* a-HfO2 with a surface OH coverage of 6.7 per nm², reaction OH* + OctSH → C8H17S* + H2O (OctSH = 1-octanethiol), surface cell area 2.39 nm², p = 10 Pa: transition-state theory on HSE06-D3(BJ)//r2SCAN+rVV10 (remark: not checked against measurements; one patch of a glass that a learned potential made) Ea for desorption of the gaseous product (Arrhenius, 250 °C) 0.78 eV, log10 of the rate coefficient for desorption of the gaseous product in s⁻¹ at 250 °C 9.2
* TiN(111) slab with NH groups filling all the positions that would continue the N sublattice, reaction Mo(CO)6 → Mo(CO)5* + CO, surface cell area 0.93 nm², p = 10 Pa: transition-state theory on optB88-vdW//r2SCAN+rVV10 (remark: not checked against measurements) Ea for desorption of the gaseous product (Arrhenius, 250 °C) 0.17 eV, log10 of the rate coefficient for desorption of the gaseous product in s⁻¹ at 250 °C 12.0
* silicon (100)-(2×1) surface in which every dimer carries one NH2 group and one hydrogen atom (NH2 always on the same side of the row), reaction N-H* + HfCl4 → N-HfCl3* + HCl at a full inhibitor layer of butanethiol (bound by BuSH + NH2* → C4H9S* + NH3; 3.4 per nm²), less one molecule per cell,, surface cell area 1.18 nm², p = 10 Pa: transition-state theory on HSE06-D3(BJ)//r2SCAN+rVV10 (remark: not checked against measurements; with estimated vibrations) Ea for desorption of the gaseous product (Arrhenius, 250 °C) 0.26 eV, log10 of the rate coefficient for desorption of the gaseous product in s⁻¹ at 250 °C 12.0
* (101)-oriented α-cristobalite SiO2 with single ≡Si–OH groups at a surface concentration of 4.9 nm⁻², reaction O-H* + Hf(NEtMe)4 → O-Hf(NEtMe)3* + HNEtMe (Hf(NEtMe)4 = tetrakis(ethylmethylamido)hafnium), surface cell area 1.63 nm², p = 10 Pa: transition-state theory on ωB97M-V//r2SCAN+rVV10 (remark: not checked against measurements; an upper limit) Ea for desorption of the gaseous product (Arrhenius, 250 °C) 0.79 eV, log10 of the rate coefficient for desorption of the gaseous product in s⁻¹ at 250 °C 11.7
* model native oxide of Mo: a-MoO3, 4.1 OH nm⁻², reaction O-H* + HfCl4 → O-HfCl3* + HCl at a full inhibitor layer of pyridine (bound by pyridine → C5H4N* + H*; 2.0 per nm²), less one molecule per cell,, surface cell area 1.46 nm², p = 10 Pa: transition-state theory on rev-vdW-DF2//r2SCAN+rVV10 (remark: not checked against measurements; a structure isn't fully relaxed; one patch of a glass that a learned potential made; with estimated vibrations) Ea for desorption of the gaseous product (Arrhenius, 250 °C) 0.44 eV, log10 of the rate coefficient for desorption of the gaseous product in s⁻¹ at 250 °C 11.3
* hydroxylated monoclinic ZrO2(-111), with 4.5 bridging OH per nm², carrying the product of O-H* + Mo(NMe2)4 → O-Mo(NMe2)3* + HNMe2, reaction Mo(NMe2)3* + H2 → MoH(NMe2)2* + HNMe2 (with further changes of bonds), surface cell area 1.33 nm², p = 10 Pa: transition-state theory on ωB97M-V//r2SCAN+rVV10 (remark: not checked against measurements; a structure isn't fully relaxed; other bonds change too; the precursor's own reaction is doubtful) Ea for desorption of the gaseous product (Arrhenius, 250 °C) 0.76 eV, log10 of the rate coefficient for desorption of the gaseous product in s⁻¹ at 250 °C 10.3